Task: estimate the r2SCAN result for iron cobalt aluminum carbide (Fe₂CoAlC) (P4/mmm).
Answer: shear modulus 91.2 GPa, Young's modulus 232 GPa, Poisson ratio 0.27, density 6.43 g/cm³, hydrostatic bulk modulus 171 GPa and universal anisotropy index 0.57

Q: What does r2SCAN give for SnTi₄SiC₂ (P-6m2)?
A: The field gradient Vzz (Sn) is -29.1 ×10²¹ V/m², the field gradient's asymmetry (Sn) is 0.00, the field gradient Vzz (Si) is -8.46 ×10²¹ V/m², the field gradient's asymmetry (Si) is 0.00, the field gradient Vzz (C) is 0.18 ×10²¹ V/m² and the field gradient's asymmetry (C) is 0.00.

Q: What does r2SCAN give for barium palladium germanide (Ba₃Pd₃Ge) (Cmcm)?
A: The interband ε2 (3 eV) is 8.5 and the interband ε2 (5 eV) is 4.6.

Task: estimate the r2SCAN result for nickel telluride (Ni₅Te) (C2/m).
Answer: states at Fermi level with spin-orbit coupling 0.94 per eV per atom

Task: estimate the r2SCAN result for manganese rhodium silicide (Mn₂RhSi) (I-4m2).
Answer: energy of formation -0.49 eV per atom

Task: estimate the r2SCAN result for zinc chromium nitride (ZnCrN₂) (I-42d).
Answer: magnetisation 0.52 T and spin polarisation at Fermi level 99 %

Task: estimate the r2SCAN+rVV10 result for bismuth iridium bromide (BiIrBr₆) (C2).
Answer: energy above hull 34 meV/atom, cohesive energy 2.95 eV/atom, density 5.90 g/cm³ and formation energy with spin-orbit coupling -0.524 eV/atom

Q: What does r2SCAN+rVV10 give for barium calcium antimonide (BaCaSb₄) (Pm)?
A: The reflectance (450 nm) is 52 %, the reflectance (550 nm) is 49 %, the reflectance (633 nm) is 45 % and the reflectance (650 nm) is 45 %.